compound, symmetry, case, theory, remark, result
Ba2BiI (barium bismuth iodide), R-3m, -, SevenNet-l3i5 (machine-learned potential), doubtful: it relaxed to a cell whose proportions differ from the given one's by over 8%; without LO-TO splitting, highest zone-center phonon frequency 78 cm-1
CmAs, Fm-3m, "(001) surface, 14.5 Å film", HSE06, -, work function 3.99 eV
intermetallic Nb7Mo, P4/mmm, "neutral Nb monovacancy (VNb) (site 3 of 4), 32-atom supercell", r²SCAN, -, mean outward shift of the defect site's first shell of neighbours -0.038 Å; largest shift of a host atom 0.053 Å
Mg2Zn3S4Se, Cm, "(010)-oriented surface, 7.8 Å slab", PBEsol, -, calculated smallest direct gap 2.660 eV
Tl2MnSiSe4, I-42m, "neutral Tl-on-Si antisite, 32-atom cell, from the pure elements", r2SCAN+rVV10, not the ground state; doubtful: it includes the strain energy of another functional's geometry, formation energy 1.79 eV
W3Mo2S10 (tungsten molybdenum sulfide), Cm, -, rVV10, -, hole mass (harmonic mean over directions) 0.705 m_e; shear modulus (Hill average) 37.44 GPa; Young's modulus (Hill average) 92.65 GPa; Poisson's ratio (Hill average) 0.237
Ga5Al3N5P3, P3m1, "In-for-Ga substitution (InGa) (site 4 of 5), 1 in every 15 substituted", PBEsol, -, substitution energy 1.70 eV
intermetallic TiRu4Al3, I4/mmm, -, optB88-vdW, -, density of states within about 0.4 eV of the Fermi level 0.672 states/eV per atom
Ta3WTi2C6 (tantalum tungsten titanium carbide), P-1, "neutral Ta on the Ti site (TaTi), 24-atom supercell, elemental reference states", PET-OMat-S (machine-learned potential), -, formation energy 0.74 eV
Ba2CoB2O6, C2/m, -, HISS, not the ground state, net magnetic moment 0.27 μB/atom
AcBr2I, Cmcm, "(100)-oriented surface, 9.6 Å slab", HSE06, -, surface energy 0.26 J/m2
intermetallic MnFeIr4Ga8, C2/m, -, HISS, -, net magnetic moment 0.44 μB/atom
intermetallic Ag4Cu3Al, R3m, "Au-for-Ag substitution (AuAg) (site 1 of 4), 1 in every 16 substituted", r²SCAN, -, substitution energy -0.31 eV
CsCl-type CaHg, -, "(110)-oriented surface, 10.5 Å slab", rev-vdW-DF2, -, work function 3.33 eV
Y3Fe4Si4 (yttrium iron silicide), I-43m, "neutral Y monovacancy (VY), 33-atom supercell, elemental reference states", PET-OMat-S (machine-learned potential), -, formation energy 3.29 eV
LiBaBO3, P21/c, "Zn substituting for B, 1 in 8", WC, -, net spin moment of the cell 0.994 μB; largest spin moment on one atom 0.297 μB
L12 Pt3Sn, -, "Cd-for-Pt substitution (CdPt), 1 in every 24 substituted", HSE06, -, substitution energy 0.53 eV
Sr4CaTe5 (strontium calcium telluride), I4/mmm, -, MACE-MPA-0 (machine-learned potential), -, elastic constant C44 16.72 GPa; Poisson's ratio (Hill average) 0.239; longitudinal speed of sound in a polycrystal 3.737 km/s; transverse speed of sound in a polycrystal 2.188 km/s; elastic Debye temperature 216.9 K
SrFeO6I, P312, "(11-20)-oriented surface, 10.4 Å slab", HSE06, not the ground state; doubtful: two programs disagree under PBEsol, net magnetic moment 0.44 μB/atom
RuCo2NiPtAl5, Amm2, -, r2SCAN+rVV10, doubtful: it includes the strain energy of another functional's geometry, formation energy -0.68 eV/atom
ScRu2Ga2, P4/mbm, "(100) surface, 3.5 Å film", r2SCAN+SOC, -, work function 4.30 eV
Rh2O3(II)-type Fe2O3, Pbcn, "(100) surface, 3.4 Å film", PBEsol, -, net magnetic moment 1.24 μB/atom
intermetallic Co8Al, I4/mmm, -, EAM (force field), -, lowest optical phonon at the zone centre (negative if imaginary) 142.6 cm⁻¹
MgTi4Rh5, P4/mmm, "(110) surface, 6.6 Å film", r²SCAN, -, mean distance to the nearest neighbour 2.559 Å; distance between the film's outermost nuclei 4.801 Å; shortest distance between two atoms 2.435 Å